Task: estimate the DFT-r2SCAN result for ordered W0.625Mo0.375 in #123.
Answer: interband ε2 (3 eV) 25 and interband ε2 (5 eV) 26

Task: estimate the DFT-r2SCAN result for MgAg4As2 in R-3m.
Answer: shear modulus 6.0 GPa, Young's modulus 17.5 GPa, Poisson ratio 0.46, density 7.78 g/cm³, hydrostatic bulk modulus 72.9 GPa and universal anisotropy index 27